Calculated properties

Within detailed balance with unit sticking on optB88-vdW//rev-vdW-DF2, MoO2Cl2 adsorbed on Mo(111) (remark: the same calculation in rev-vdW-DF2 missed its lab check on binding energies; some starts fell apart, so it may be short-lived) is found to have a log10 k_des (s⁻¹) at 200 °C of -45.2, a log10 k_des (s⁻¹) at 300 °C of -34.1 and a log10 k_des (s⁻¹) at 400 °C of -26.3. SiBr3I adsorbed on Si-terminated tetragonal MoSi2(112) was studied in detailed balance with unit sticking on optB88-vdW//rev-vdW-DF2 (remark: the same calculation in rev-vdW-DF2 missed its lab check on binding energies; an adsorbate has partly split), where its log10 k_des (s⁻¹) at 200 °C equals 4.4, its log10 k_des (s⁻¹) at 300 °C equals 6.4 and its log10 k_des (s⁻¹) at 400 °C equals 7.8. Within detailed balance with unit sticking on optB88-vdW//rev-vdW-DF2, SiH3CH3 adsorbed on Si-terminated C54-TiSi2(111) (remark: the same calculation in rev-vdW-DF2 missed its lab check on binding energies) is found to have a log10 k_des (s⁻¹) at 200 °C of 11.6, a log10 k_des (s⁻¹) at 300 °C of 12.2 and a log10 k_des (s⁻¹) at 400 °C of 12.6. Within detailed balance with unit sticking on r2SCAN+rVV10//rev-vdW-DF2, the Si(CH3)3(OC(CH3)(CHC(CH3)(O)))/Ir(111) adsorption system (remark: the same calculation in rev-vdW-DF2 missed its lab check on binding energies) is found to have a log10 k_des (s⁻¹) at 200 °C of -8.1, a log10 k_des (s⁻¹) at 300 °C of -3.0 and a log10 k_des (s⁻¹) at 400 °C of 0.5.